First-principles data

Crystal & Space group & Case & Functional & Remark & Result \\
\hline
orthorhombic In$_2$B$_2$NAs$_3$ & Amm2 & - & hybrid DFT (HSE06) & doubtful: it relaxed to a cell whose proportions differ from the given one's by over 8% & softest optical mode frequency at q = 0 (negative if unstable) -311.2 cm-1 \\
LaTlTe2 & R-3m & - & MACE-MPA-0 (machine-learned potential) & - & bulk modulus B$_0$ 29 GPa \\
TiWNiAl5 & P2 & +3% uniaxial strain along [010] & rSCAN & - & electronic density of states near the Fermi level (within about 0.2 eV) 0.603 states/eV per atom \\
rhombohedral Hg$_3$Zn$_2$S$_5$ & R3m & - & hybrid DFT (HSE06) & - & computed band gap E$_g$ 1.01 eV \\
tetragonal Ta$_3$Nb$_4$ & I4/mmm & - & MACE-MPA-0 (machine-learned potential) & - & ΔE$_f$ 0.00 eV per atom \\
trigonal AgNiIn$_2$ & P3m1 & at 12 GPa & DFT (PBEsol) & doubtful: the k-mesh, or the interpolation on it, may be too coarse & electronic density of states near the Fermi level (within about 0.2 eV) 0.454 states/eV per atom; ⟨v$_F$⟩ 6.101 10⁵ m/s \\
hexagonal Co$_2$In & P6$_3$/mmc & - & optB88-vdW & - & electronic density of states near the Fermi level (within about 0.2 eV) 2.039 states/eV per atom; spin polarisation near the Fermi level -71.42 %; maximum site-projected spin moment 1.516 Bohr magnetons \\
rhombohedral Cu$_3$AuSn$_6$ & R-3m & -3% uniaxial strain along [0001] & hybrid DFT (HSE06) & - & electronic density of states near the Fermi level (within about 0.2 eV) 0.341 states/eV per atom; ΔE vs. the undeformed cell 4.857 meV/atom; σ$_{uniaxial}$ (tensile > 0) -2.350 GPa \\
tetragonal LuMgSn$_2$ & P4/nmm & - & PET-OMAD-S (machine-learned potential) & without LO-TO splitting & ω$_{max}$(Γ) 264 cm-1 \\
rhombohedral BaSiO$_3$ & R-3m & -1.5% biaxial strain in the (0001) plane & SCAN & - & orientationally averaged effective hole mass (harmonic average) 2.071 m₀ \\
monoclinic C$_2$H$_7$ClN$_4$O$_5$ & P2$_1$/c & at 6 GPa & DFT (LDA) & - & computed band gap E$_g$ 4.61 eV \\
tetragonal V$_3$CrC$_4$ & P4/mmm & - & DFT (r2SCAN) & - & lattice constant a 2.915 Å; cell parameter along the c axis 8.241 Å; density ρ 5.997 g/cm3; mean distance to the closest neighbouring atom 2.046 Å \\
orthorhombic Co$_3$Ni$_7$ & Amm2 & +2% uniaxial strain along [100], other dimensions held & DFT (r2SCAN) & - & computed band gap E$_g$ 0.00 eV \\
PbGeTeO6 & P-6c2 & - & SevenNet-l3i5 (machine-learned potential) & - & softest optical mode frequency at q = 0 (negative if unstable) 52.38 cm-1 \\
orthorhombic BeZnSeTe & Ima2 & - & PET-OMAD-S (machine-learned potential) & - & ΔE$_f$ -0.51 eV per atom \\
monoclinic C$_{26}$H$_{10}$F$_4$S$_4$ & P2$_1$/c & at 2 GPa & r2SCAN+D3(BJ) & without LO-TO splitting & ω$_{max}$(Γ) 3266 cm-1 \\